DFT results

We ran DFT-PBE on InGa<sub>4</sub>AsSb<sub>4</sub> in R3m, #160 ((11-20) plane strained biaxially by +1%) and found that its strain perpendicular to the (11-20) plane is -0.580 %. We ran DFT-PBE on NiAs-type molybdenum mononitride in P6<sub>3</sub>/mmc, #194 ((11-20) plane strained biaxially by -1.5%) and found that its strain perpendicular to the (11-20) plane is 1.181 %. We ran DFT-PBEsol on hexagonal close-packed zinc ((11-20) plane strained biaxially by +0.75%) and found that its strain perpendicular to the (11-20) plane is -0.278 %. We ran DFT-PBEsol on CdHgSe<sub>2</sub> in P3m1, #156 ((11-20) plane strained biaxially by -3%) and found that its strain perpendicular to the (11-20) plane is 3.676 %. When TiWGe in P-62m (-1% biaxial strain in the (11-20) plane) is calculated with DFT-r2SCAN, the strain perpendicular to the (11-20) plane is 1.045 %. We ran r2SCAN+rVV10 on Sc2Ge2Te5 in P-3m1 (-0.5% biaxial strain in the (11-20) plane) and found that its strain perpendicular to the (11-20) plane is 0.228 %. We ran DFT-PBEsol on Co3Sn2S2 in R-3m (-2% biaxial strain in the (11-20) plane) and found that its strain perpendicular to the (11-20) plane is 1.766 %. We ran DFT-PBEsol on GaAlPAs in R3m, #160 ((11-20) plane strained biaxially by -1%) and found that its strain perpendicular to the (11-20) plane is 0.627 %.